Calculated properties

Within r²SCAN+rVV10, Au(111) on Al-ended V2AlC(0001) (211 MAX structure) is found to have a spacing of 2.21 Å.
Within r²SCAN+rVV10, RuAl(110) bonded to Mo2N(101) (remark: the interface didn't stay intact) is found to have a spacing of 1.46 Å.